Simulation summary

crystal	symmetry	system	theory	result
InLa₃	I4/mmm, tetragonal	-	r2SCAN	orbital-resolved DOS at E_F for La 5d (eV⁻¹ per La atom) 1.26; orbital-resolved DOS at E_F for La 4f (eV⁻¹ per La atom) 0.14; orbital-resolved DOS at E_F for In 5s (eV⁻¹ per In atom) 0.025; orbital-resolved DOS at E_F for In 5p (eV⁻¹ per In atom) 0.54
Ir2CrAl	I4/mmm	193Ir Mössbauer spectrum	r2SCAN	δ_IS (Ir, rel. to Ir metal) 0.27 mm/s
MnCu₃Ac₄O₁₂	Im3̄m, cubic	-	r²SCAN+U	minimum Mn–O interatomic distance 1.91 Å; minimum Cu–O interatomic distance 1.96 Å; minimum Ac–O interatomic distance 2.77 Å
MgY₂S₄	Pnma, orthorhombic	-	r2SCAN	pressure coefficient of the band gap dE_g/dP -24.2 meV/GPa; theoretical derivative of the band gap with respect to ln V 1.60 eV; theoretical slope of the minimum direct gap vs. ln(V/V_0) 1.60 eV; bulk modulus B 66.0 GPa